{"formula": "tetragonal Li2ZnSnSe4", "sg": "I-4", "case": "ε_biax = +1% in the (001) plane", "xc": "optB88-vdW", "hole effective mass mh* harmonically averaged over directions [m₀]": 0.420, "E(ε) − E(0) [meV atom⁻¹]": 0.516, "mean in-plane normal stress in the tension-positive convention [GPa]": 0.327}